First-principles data

## monoclinic HfO2, Mo dopant on a Hf site, charge -1, spin 3/2, about C1 symmetry, nucleus: O with 2 Hf at 2.00 to 2.11 Å and 1 Mo at 2.02 Å, 2.02 Å from the atom with the most spin
DD-PBE0 on HSE06 geometries results
¹⁷O isotropic hyperfine coupling constant: 1.20 MHz
¹⁷O axial hyperfine parameter b with A∥ = a + 2b: 1.86 MHz
¹⁷O quadrupolar coupling constant CQ: -1.48 MHz
Voronoi spin population of the atom: 0.092 electrons

## alpha-quartz SiO2 [P3221], P dopant on a Si site adjacent to a C dopant on an O site, charge 0, spin 1/2, about C1 symmetry, nucleus: O with 1 P at 1.58 Å and 1 Si at 1.65 Å, 2.64 Å from the atom with the most spin
r2SCAN on HSE06 geometries results
remark: in a test radical the isotropic part was over 25% off the all-electron value
¹⁷O isotropic hyperfine coupling constant: -7.99 MHz
¹⁷O axial hyperfine parameter b with A∥ = a + 2b: -6.15 MHz

## rutile (TiO2), Cu dopant on a Ti site, charge -1, spin 1, about D2h symmetry, nucleus: O with 2 Ti at 1.90 to 1.92 Å and 1 Cu at 1.99 Å, 1.99 Å from the atom with the most spin, mean of 4 alike
PBEsol on HSE06 geometries results
¹⁷O isotropic hyperfine coupling constant: -19.5 MHz
¹⁷O axial hyperfine parameter b with A∥ = a + 2b: -12.3 MHz
¹⁷O quadrupolar coupling constant CQ: -3.94 MHz
Voronoi spin population of the atom: 0.155 electrons

## sapphire (Al2O3), Cu dopant on an Al site, charge +1, spin 1/2, about C1 symmetry, nucleus: O with 1 Cu at 1.86 Å and 3 Al at 1.90 to 2.05 Å, 1.86 Å from the atom with the most spin
DD-PBE0 on HSE06 geometries results
¹⁷O isotropic hyperfine coupling constant: -9.75 MHz
¹⁷O axial hyperfine parameter b with A∥ = a + 2b: 7.29 MHz
¹⁷O quadrupolar coupling constant CQ: -9.56 MHz
Voronoi spin population of the atom: -0.045 electrons

## InGaZnO4 [P2/m], interstitial H next to interstitial O, Ga and Zn ordered in rows, charge 0, spin 1/2, about C1 symmetry, nucleus: O with 1 H at 0.97 Å, 1 Ga at 1.86 Å and 2 Zn at 1.97 to 2.20 Å, part of the defect, 2.23 Å from the atom with the most spin
HSE06 results
remark: this charge is never the stable one
¹⁷O isotropic hyperfine coupling constant: -39.5 MHz
¹⁷O axial hyperfine parameter b with A∥ = a + 2b: -23.6 MHz
¹⁷O quadrupolar coupling constant CQ: -5.25 MHz
EFG asymmetry (Vxx − Vyy)/Vzz: 0.25
Voronoi spin population of the atom: 0.121 electrons
atomic s spin population ρs (PAW sphere): 0.006 electrons

## ordered Hf0.5Zr0.5O2 [Pc], O-site vacancy adjacent to an Al dopant on a Hf site, polar orthorhombic phase, Hf and Zr in alternate (001) planes, charge 0, spin 1/2, on the O site with 2 Hf and 2 Zr at a mean 2.19 Å, about C1 symmetry, nucleus: O with 2 Hf at 2.14 to 2.21 Å and 2 Zr at 2.14 to 2.26 Å, 2.21 Å from the atom with the most spin
HSE06 results
¹⁷O isotropic hyperfine coupling constant: -11.4 MHz
¹⁷O axial hyperfine parameter b with A∥ = a + 2b: -3.53 MHz
¹⁷O quadrupolar coupling constant CQ: -1.43 MHz
EFG asymmetry (Vxx − Vyy)/Vzz: 0.34
Voronoi spin population of the atom: 0.057 electrons
atomic s spin population ρs (PAW sphere): 0.001 electrons

## monoclinic ZrO2 [P21/c], Si dopant on a Zr site, charge -1, spin 1/2, about C1 symmetry, nucleus: O with 1 Si at 1.67 Å and 2 Zr at 2.12 to 2.20 Å, 1.67 Å from the atom with the most spin
r2SCAN on HSE06 geometries results
remark: in a test radical the isotropic part was over 25% off the all-electron value
¹⁷O isotropic hyperfine coupling constant: -52.0 MHz
¹⁷O axial hyperfine parameter b with A∥ = a + 2b: -9.26 MHz

## sinoite (Si2N2O), O antisite on the N site, charge 0, spin 1/2, about C1 symmetry, nucleus: O with 2 Si at 1.62 to 1.63 Å, 4.4 Å from the atom with the most spin
HSE06 results
remark: this charge is never the stable one
¹⁷O isotropic hyperfine coupling constant: -4.87 MHz
¹⁷O axial hyperfine parameter b with A∥ = a + 2b: -0.79 MHz
¹⁷O quadrupolar coupling constant CQ: -5.52 MHz
EFG asymmetry (Vxx − Vyy)/Vzz: 0.06
Voronoi spin population of the atom: 0.005 electrons
atomic s spin population ρs (PAW sphere): 0.001 electrons

## monoclinic Ga2O3, interstitial O adjacent to interstitial O, charge +1, spin 1/2, about C1 symmetry, nucleus: O with 1 O at 1.43 Å and 2 Ga at 1.89 to 1.94 Å, 2.46 Å from the atom with the most spin
DD-PBE0 on HSE06 geometries results
remark: this charge is never the stable one
¹⁷O isotropic hyperfine coupling constant: -2.46 MHz
¹⁷O axial hyperfine parameter b with A∥ = a + 2b: -2.79 MHz
¹⁷O quadrupolar coupling constant CQ: -15.5 MHz
Voronoi spin population of the atom: 0.012 electrons

## tetragonal SrTiO3, Al dopant on a Ti site, charge +1, spin 1, about C1 symmetry, nucleus: O with 2 Ti at 1.96 Å and 2 Sr at 2.62 to 2.71 Å, 2.71 Å from the atom with the most spin, mean of 2 alike
PBEsol on HSE06 geometries results
remark: some of the distortion may be the host's own
¹⁷O isotropic hyperfine coupling constant: -2.60 MHz
¹⁷O axial hyperfine parameter b with A∥ = a + 2b: -5.65 MHz
¹⁷O quadrupolar coupling constant CQ: -1.06 MHz
Voronoi spin population of the atom: 0.074 electrons

## zincite (ZnO), Zn-site vacancy adjacent to a F dopant on an O site, charge 0, spin 1/2, about C1 symmetry, nucleus: O with 4 Zn at 1.95 to 1.99 Å, 3.01 Å from the atom with the most spin
PBEsol on HSE06 geometries results
¹⁷O isotropic hyperfine coupling constant: -1.00 MHz
¹⁷O axial hyperfine parameter b with A∥ = a + 2b: -6.77 MHz
¹⁷O quadrupolar coupling constant CQ: -0.55 MHz
Voronoi spin population of the atom: 0.040 electrons

## bixbyite In2O3, Na dopant on an In site, charge -1, spin 1/2, on the In site with 6 O at a mean 2.18 Å, about C1 symmetry, nucleus: O with 3 In at 2.16 to 2.40 Å and 1 Na at 2.48 Å, with the most spin
PBEsol on HSE06 geometries results
remark: this charge is never the stable one
¹⁷O isotropic hyperfine coupling constant: -18.9 MHz
¹⁷O axial hyperfine parameter b with A∥ = a + 2b: -79.1 MHz
¹⁷O quadrupolar coupling constant CQ: -7.96 MHz
Voronoi spin population of the atom: 0.544 electrons